* TiCu3 (Pmmn), (001) surface, ending in 2 Cu over Cu: r2SCAN directionally averaged tensile surface stress 1.9 N/m